Computed values

HSE06 run on hexagonal GST-147 [P-3m1] finished: computed bandgap = 0.2 eV [experiment: GeSb4Te7 (amorphous): optical gap = 0.5 eV (film, optical transmission)]
PBEsol run on Fe2VAl [Fm-3m], compare: elements finished: PBEsol equilibrium volume = 11.21 Å³/atom, energy of formation ΔEf (GGA-PBEsol) = -0.453 eV per atom
r2SCAN run on Mg4Pt2Ag [R-3m] finished: ΔEf = -0.6 eV per atom
r2SCAN-L run on Al2S3 [R-3c], element: Al finished: average ²⁷Al isotropic shielding = 589 ppm, intersite spread of the ²⁷Al chemical shielding σ = 0 ppm
r2SCAN run on Ba2TeCl2 [P-3m1] finished: ΔEf = -2.6 eV per atom
r2SCAN run on yttrium iridate (Y2Ir2O7) [Fd-3m] finished: net magnetic moment μ = 0.2 μB/atom
r2SCAN run on MnFeIn2 [P4/mmm] finished: shear elastic modulus = 39 GPa, E = 103 GPa
HSE06 run on ZrSnTe4 [Cmc21] finished: computed direct band gap = 0.70 eV
r2SCAN+U run on manganese(IV) selenite (Mn(SeO3)2) [P21/c] finished: mass density = 4.07 g/cc, energy relative to competing phases = -57 meV atom⁻¹
r2SCAN run on GaAl3As4 [P-43m] finished: shear elastic modulus = 45 GPa, E = 113 GPa
rev-vdW-DF2 run on Pt2TlBi [P-6m2] finished: cell volume per atom = 22 Å³/atom
PBEsol+DMFT at 600 K with a fixed double counting, paramagnetic run on half-Heusler FeTiTe finished: PM-state E_gap (DMFT) = 0.9 eV, highest DMFT-calculated instantaneous local moment along the quantization axis = 1.64 μ_B, largest persistent on-site moment along one axis in the paramagnetic DMFT solution = 0.00 μ_B
r2SCAN run on LiIr3 [Imm2] finished: bulk modulus = 267 GPa
r2SCAN run on HfPdAl [Amm2] (remark: the magnetic order is undecided) finished: maximum magnetic moment on an individual atom = 0.33 μ_B, magnetization = 0.10 T, absolute DOS spin polarization at EF = 22 %, energy change from FM to the most stable non-FM ordering = 1 meV per magnetic atom
r2SCAN run on β-diniobium nitride finished: net magnetic moment μ = 0.0 μB/atom
r2SCAN+rVV10 run on CuC3N4H5S [P21/c] finished: bulk modulus = 21 GPa
r2SCAN run on Cr3NbS8 [R-3m] finished: mass density = 3.71 g/cc, energy relative to competing phases = 111 meV atom⁻¹, cohesive energy Ec = 4.24 eV per atom, density of states at the Fermi energy = 0.55 per eV per atom
r2SCAN+rVV10 run on Bi2(SeO4)(TeO3)2 [C2/c] finished: ΔEf = -1.2 eV per atom
r2SCAN+rVV10 run on Mg3Te2Se [Cc] finished: cell volume per atom = 31 Å³/atom
r2SCAN run on Nb3GaC2 [P63/mmc] finished: critical shear strain γc at peak stress = 11 %, (001)[100] ideal shear strength = 12.73 GPa
r2SCAN run on Sr2CuZn3 [Imm2] finished: mass density = 4.92 g/cc, cohesive energy Ec = 2.17 eV per atom, density of states at the Fermi energy = 0.637 per eV per atom
r2SCAN run on ErFeIr [Imma] finished: mass density = 13.62 g/cc, energy relative to competing phases = 9 meV atom⁻¹, density of states at the Fermi energy = 0.52 per eV per atom
r2SCAN run on SrMnO2 [P2/c] finished: mass density = 4.89 g/cc, energy relative to competing phases = 140 meV atom⁻¹, cohesive energy Ec = 5.02 eV per atom
r2SCAN run on FePd4 [I4/m] finished: bulk modulus = 184 GPa
G0W0 from r2SCAN run on InAlSb2 [P-4m2] finished: smallest direct energy gap from single-shot GW with r²SCAN orbitals and eigenvalues = 1.32 eV, G₀W₀/r²SCAN gap difference Eg(direct) − Eg(fundamental) = 0.00 eV
r2SCAN run on Li8PtO6 [R-3] finished: bulk modulus = 108 GPa
r2SCAN run on CsLi2(OH)3 [Cmcm], (110) slab finished: surface energy per unit area = 0.2 J/m^2
r2SCAN+rVV10 run on CdAl4Sb4S [I-4] finished: ΔEf = -0.3 eV per atom
r2SCAN run on MgGa2SnN4 [Pmn21] finished: shear elastic modulus = 85 GPa, E = 217 GPa
r2SCAN+rVV10 run on Bi3InSe6 [R3m], (10-17) slab finished: surface energy per unit area = 0.5 J/m^2
PBEsol run on Y2Mg2Ti [I4/mmm] finished: bulk modulus = 46 GPa
r2SCAN run on MgBe2Se3 [Cc] finished: shear elastic modulus = 36 GPa, E = 91 GPa